SiIN(CH3)2 adsorbed on Si-terminated Mo5Si3(110)
functional: rev-vdW-DF2
shortest bond from adsorbate Si to surface Mo: 2.50 Å
C-N bond length within the adsorbate: 1.46 Å
N-Si bond length within the adsorbate: 1.76 Å
Si-I bond length within the adsorbate: 2.55 Å

O interstitial in amorphous Ga-Zn-O (Ga:Zn = 1:1), Fermi level at the conduction band edge, relative to ½O₂
functional: HSE06 (relaxed in HSE06)
remark: a learned potential made the glass; not checked against measurements, and a related check on crystals missed
standard deviation over sites of the formation energy (charge 0): 0.18 eV
standard deviation over sites of the formation energy (charge -1): 0.30 eV
standard deviation over sites of the formation energy (charge -2): 0.44 eV

clean Cu(111), surface Cu atom (bonded to H and 9 Cu; level with the adsorbate-free surface's top heavy atom; one of 3 alike) beside reacted SiH3(OH) (split into H3OSi (on Cu) and H (on Cu)), surface coverage 1.14 nm⁻²
functional: RPBE ΔSCF on r2SCAN+rVV10 geometries
remark: its lab check passed, but had no case like this; other products may be lower
core-level Cu 2p3/2 binding energy (from the Fermi level, calibrated to one measured line): 932.69 eV
core-level Cu 2p3/2 binding-energy shift (relative to the substrate's own line): -0.12 eV

amorphous GaZnO_x (Ga/Zn = 5/1), O atom (bonded to 3 Ga; 2.55 Å from the defect) at an O vacancy holding two H (charge 0; as two H on metals; the missing O was bonded to 3 Ga; nearest metals Ga at 1.7 Å, Ga at 1.9 Å, Ga at 2.3 Å, Ga at 3.3 Å and Ga at 3.4 Å)
functional: LAK on r2SCAN geometries
remark: such values missed their lab check; a learned potential made the glass
quadrupole coupling C_Q of ¹⁷O: 4.30 MHz

Ge(100)-(2×1) with 0.5 ML SH and 0.5 ML H (one of each on every dimer, SH all on one side of the row), band of the torsion of CH3 bonded to N (mixed with the skeletal bend at Hf bonded to three N and S; 2 modes per cell) at the reacting site after the step S-H* + Hf(NMe2)4 → S-Hf(NMe2)3* + HNMe2, lateral cell size 1.3 nm²
functional: GGA-PBEsol
remark: not checked against measurements; the product may have lower forms
infrared intensity (per cell, field normal to the surface): 1.7 km/mol

individual Ti atom on the (100) surface of W
functional: transition-state theory on r2SCAN+rVV10
remark: this method missed its lab check on barriers; the slab's magnetism may be an artefact
rate per path of hopping in the easiest direction (25 °C): 1.4e-06 s⁻¹
rate per path of hopping in the easiest direction (100 °C): 0.0077 s⁻¹
rate per path of hopping in the easiest direction (250 °C): 140 s⁻¹
rate per path of hopping in the easiest direction (400 °C): 33000 s⁻¹

(2×1) Si(100) with Cl on every dimer atom, one each, etch step Cl(g) → Cl (on its neighbour Si), with none of the surface's bonds parted (the first reaction of Cl• near the C-Si back bond of (*Si)2(*SiCl)CCl; C in place of the reacting Si atom), lateral cell area of 1.18 nm²
functional: r2SCAN+rVV10
remark: a structure isn't fully relaxed; its electronic state is in doubt; without the halogen atom's spin-orbit coupling
zero-point correction to the reaction energy (from the separated reactants to the product): 0.01 eV

product adduct in the gas-phase ligand-exchange reaction of SnCl₂ with In(CH₃)₃ to give Sn(CH₃)Cl and In(CH₃)₂Cl, S = 0
functional: ωB97X-D3(BJ)
In-Cl distance (bond that the reaction forms): 2.56 Å
In-Cl Mayer bond order (bond that the reaction forms): 0.46

MoF₅* → MoF₄* + F* on Si-terminated Mo₃Si(110) with 8.9 Si/nm² preadsorbed, simulation cell of 1.35 nm² in the surface plane
functional: harmonic transition-state theory on rev-vdW-DF2
remark: this method missed its lab check on clean surfaces' barriers; may be too fast, as any rise to the separated fragments isn't counted
log10 of the forward rate constant in s⁻¹ (200 °C): 11.0
log10 of the forward rate constant in s⁻¹ (300 °C): 11.4
log10 of the forward rate constant in s⁻¹ (400 °C): 11.7
log10 of the reaction probability per collision from the gas (300 °C): 0.0

rutile SnO₂ (P4₂/mnm, No. 136), (Sb_{Sn}–In_{Sn}) defect complex, charge +1, spin 1/2, about Cs symmetry, nucleus: O with 2 Sn at 2.15 to 2.17 Å and 1 In at 2.28 Å, with the most spin
functional: HSE06 hybrid DFT
principal ¹⁷O hyperfine value (smallest in size): 78.2 MHz
principal ¹⁷O hyperfine value (middle in size): 79.4 MHz
principal ¹⁷O hyperfine value (largest in size): -314 MHz
core-polarization part of the isotropic ¹⁷O hyperfine coupling: 113 MHz

Zn-alloyed CaTiO₃ perovskite with 1 Zn on the Ca sublattice per 8 formula units, zero-stress geometry, space group Pm, pseudocubic axes labelled so that a ≤ b ≤ c
functional: r2SCAN+rVV10
remark: not checked against measurements
lattice constant a: 3.786 Å
lattice constant b: 3.796 Å
lattice constant c: 3.840 Å
volume per formula unit: 55.17 Å³

monoclinic ZrO₂, (Sc_{Zr}–Cl_{O}) defect complex, charge -1, spin 1/2, on the O site with 3 Zr at a mean 2.09 Å, about C1 symmetry, nucleus: Zr with 6 O at 2.11 to 2.28 Å and 1 Cl at 2.44 Å, with the most spin
functional: HSE06 hybrid DFT
remark: hardly checked against measurements for such a metal; much of the isotropic part may be the PAW potential's error; the isotropic part is numerically unsure by about 3 MHz; the orbital term is left out, and may be large; the isotropic part lacks core polarization
principal ⁹¹Zr hyperfine value (smallest in size): 38.2 MHz
principal ⁹¹Zr hyperfine value (middle in size): 61.3 MHz
principal ⁹¹Zr hyperfine value (largest in size): 79.7 MHz

cubic CaF₂, Co_{Ca}
functional: HSE06 hybrid DFT
remark: this charge state isn't settled
distance from the Co atom to its nearest neighbour, F (charge +2): 1.77 Å
displacement of the Co atom from the lattice site (charge +2): 0.46 Å
distance from the Co atom to its nearest neighbour, F (charge +1): 1.88 Å
displacement of the Co atom from the lattice site (charge +1): 0.16 Å
distance from the Co atom to its nearest neighbour, F (charge -1): 2.34 Å
displacement of the Co atom from the lattice site (charge -1): 0.05 Å

amorphous indium gallium zinc oxide with an atomic ratio of In:Ga:Zn = 1:3:2, Zn atom (neighbours O at 1.87, 1.92, 1.97 and 2.30 Å; nearest metal Ga at 2.87 Å; 2.61 Å from the defect) at an O vacancy (charge +2; the missing O was bonded to 2 Ga and 1 Zn; nearest metals Ga at 1.9 Å, Zn at 2.6 Å, Ga at 2.6 Å, Ga at 3.3 Å and Zn at 3.4 Å)
functional: HSE06 on r2SCAN geometries
remark: such values missed their lab check; a learned potential made the glass
quadrupole coupling C_Q of ⁶⁷Zn: 34.0 MHz
field-gradient asymmetry η: 0.63

rhombohedral YOF (R-3m), Ni on Y's site, in the growth that favours it most, with chemical potentials relative to the elements of -1.31 eV for Ni and -8.27 eV for Y
functional: r2SCAN with HSE06 band edges
remark: not checked against measurements
formation energy with Fermi level at valence band top (charge +2): 0.24 eV
formation energy with Fermi level at valence band top (charge +1): 1.27 eV
formation energy with Fermi level at valence band top (charge 0): 2.16 eV
formation energy with Fermi level at valence band top (charge -1): 4.53 eV
formation energy with Fermi level at valence band top (charge -2): 9.04 eV
formation energy with Fermi level in mid gap: 1.21 eV

MgCp2 adsorbed on bare Pd (111), coverage 0.95 per nm², reacted: split into MgC5H5 (on Pd) and C5H5 (on Pd), 5 Mg-C bonds opened
functional: vdW-DF2
remark: the same calculation in r2SCAN+rVV10 missed its lab check
reactive adsorption energy from the gas (negative if exothermic): -2.07 eV

the aqueous oxidation of the Si-H bond of Si(OH)-H on an edge of a ten-atom cage cut from silicon and capped with H, as on a (100) face (a cluster model of silicon) by peracetic acid with HF, 3 further explicit waters, etchant at 1 mol/L, its parts already together, multistep oxidation
functional: ωB97M-V/SMD//B3LYP-D4
remark: this method missed its lab check
gas-phase electronic part of the Gibbs energy barrier at 25 °C: 49.4 kJ/mol
continuum solvation part of the Gibbs energy barrier at 25 °C: -11.9 kJ/mol
zero-point part of the Gibbs energy barrier at 25 °C: 2.1 kJ/mol
thermal enthalpy part of the Gibbs energy barrier at 25 °C: -1.1 kJ/mol
entropic (-TΔS) part of the Gibbs energy barrier at 25 °C: 61.7 kJ/mol

splitting of the silicon model compound SiH₂F-SiH₃ at the Si-Si bond by the NH₂O⁻ anion in water, microsolvated by 3 extra waters, 1 mol/L etchant, associative route
functional: LC-ωPBE-D3(BJ)/SMD//B3LYP-D4
remark: this method missed its lab check; the change with temperature is unreliable; rough, as its top isn't a saddle
log10 of the Eyring rate per bond in s⁻¹ (80 °C, 1 mol/L of etchant): 1.8

TaC (Fm-3m), Be migration by the interstitial mechanism
functional: PBEsol on r2SCAN geometries
remark: not checked against measurements
migration barrier (in all three dimensions): 2.36 eV
solution energy at the highest saddle (against bulk Be): 5.85 eV

gaseous Fe(O2CH)2, name: bis(formato)iron
functional: binary-encounter-Bethe (BEB) theory on G0W0 levels//ωB97X-D3(BJ)
remark: not checked against measurements
total electron-impact ionization cross section at 10 eV: 0.0109 Å²
total electron-impact ionization cross section at 12 eV: 0.117 Å²
total electron-impact ionization cross section at 15 eV: 1.08 Å²
total electron-impact ionization cross section at 20 eV: 3.32 Å²
total electron-impact ionization cross section at 30 eV: 7.27 Å²
total electron-impact ionization cross section at 50 eV: 11.3 Å²

GaN (P6₃mc, No. 186), Ga primary knock-on atom (PKA), wurtzite phase, recoil atom with 4 N bonds, 192-atom simulation cell, 0 K, recoil direction [-0.7 1 -0.3 0.12] at 50° to a bonded neighbour, trajectory missing the Ga atom 3.1 Å ahead by 0.8 Å, one trajectory, 35.7 eV recoil
functional: r2SCAN meta-GGA
remark: not checked against measurements
potential energy over the perfect crystal's (at the trajectory's highest frame): 27.45 eV

Ti₃SiC₂ (P6₃/mmc, No. 194), Ta diffusion via vacancies, from substitutional Ta on the Si sublattice plus an Si vacancy, the most stable pair having Ta on an Ti site
functional: PBEsol on r2SCAN geometries
remark: not checked against measurements; activation energies built on it missed their lab check
migration barrier (within the (001) plane): 1.10 eV
top of the highest hop in which the guest moves (above the lowest guest-vacancy pair): 1.10 eV

Al(Me-amd)I2* on Al-terminated Ni₂Al₃(101̄1), Me-amd: N,N'-dimethylacetamidinate
functional: r2SCAN+rVV10//rev-vdW-DF2
remark: the same calculation in rev-vdW-DF2 missed its lab check on binding energies; an adsorbate has partly split; some starts fell apart, so it may be short-lived
harmonic free energy of adsorption at 10 Pa (200 °C): -1.14 eV
harmonic free energy of adsorption at 10 Pa (300 °C): -0.78 eV
harmonic free energy of adsorption at 10 Pa (400 °C): -0.43 eV

orthorhombic Hf₀.₅Zr₀.₅O₂(100) slab supported on non-crystalline SiO₂, O atom (bonded to 1 Si at 1.60 Å and 1 Hf at 2.05 Å with an angle of 99°; 4.5 Å from the defect's centre; 0.9 Å into the amorphous SiO2 from the interface) at an O vacancy (charge -2; 0.4 Å into the orthorhombic Hf0.5Zr0.5O2 from the interface) in a stack
functional: r2SCAN ΔSCF on HSE06 geometries
remark: atoms' shifts narrowly missed their lab check; one small model of the interface; the alloy is an ordered stand-in; includes this model's interface dipole
core-level O 1s binding-energy shift (relative to the mean line inside the orthorhombic Hf0.5Zr0.5O2 without the defect): -0.83 eV

diffusion of the interstitial B along the (112)[1-10] symmetric tilt grain boundary in θ-CuAl2
functional: GGA-PBEsol
remark: not checked against measurements
segregation energy from the same defect in bulk CuAl2 (negative if bound): -0.06 eV

clean Rh(111), band of the symmetric Rh-O stretch of O bonded to three Rh (2 modes per cell) at the reacting site after the step O2 → O* + O* (O2 dissociates at its O-O bond), lateral cell size 1.0 nm²
functional: GGA-PBEsol
remark: the product may have lower forms
mean length of the stretching bonds: 1.978 Å

zincblende ZnS, Rh_{Zn}, μi = μi(pure element) for every species
functional: r2SCAN with HSE06 band edges
remark: not checked against measurements
formation energy with Fermi level in mid gap: 2.54 eV
most stable charge with Fermi level in mid gap: 0.00 e

the reaction MoHCp(CO)3* → MoCp(CO)3* + H* on Mo(110) precovered with 1.7 (Cp) per nm², 1.75 nm² cell
functional: optB88-vdW//rev-vdW-DF2
remark: the same calculation in rev-vdW-DF2 missed its lab check on clean surfaces' barriers
energy of the transition state relative to the gas-phase reactant: -5.43 eV

aqueous [Bi(C4H3O6)(H2O)3], roughly octahedral, singlet, ligand bound by 1 alcohol O and 2 carboxyl O, protonated at alcohol O; ligand, in any protonation state: L-tartrate
functional: B3LYP-D4/C-PCM with no outer waters
O-H bond length of the most positive H: 0.972 Å
zero-point energy: 393.2 kJ/mol
coordination number of Bi: 6

Ti:Hf₀.₂₅Zr₀.₇₅O₂ in the antipolar Pbca phase, 3.12 cation% Ti, zero stress, one Zr₂₄Hf₇TiO₆₄ special quasirandom structure (SQS)
functional: r2SCAN meta-GGA
remark: not checked against measurements
shortest edge of the pseudocubic cell: 5.026 Å
middle edge of the pseudocubic cell: 5.082 Å
longest edge of the pseudocubic cell: 5.252 Å

4H-SiC (P63mc) doped with vanadium to 1.3×10²¹ cm⁻³ (2.78% of the silicon sites), periodically repeated neutral dopants, k site coordinated by 4 C, r2SCAN lattice constants of the pristine host, site symmetry m, no SOC
functional: HSE06 on r2SCAN geometries
remark: not checked against measurements; another form is close in energy, and other methods may prefer it
share of the conduction band edge on V: 33 %
spin splitting of the conduction band edge (minority minus majority): -0.033 eV

baddeleyite-type HfO₂, (Liᵢ–Sc_{Hf}) defect complex, charge +1, spin 1/2, about C1 symmetry, nucleus: Hf with 7 O at 2.03 to 2.27 Å, 2.27 Å from the atom with the most spin
functional: HSE06 hybrid DFT
remark: the isotropic part lacks core polarization
principal ¹⁷⁷Hf hyperfine value (smallest in size): -10.3 MHz
principal ¹⁷⁷Hf hyperfine value (middle in size): -11.0 MHz
principal ¹⁷⁷Hf hyperfine value (largest in size): -11.7 MHz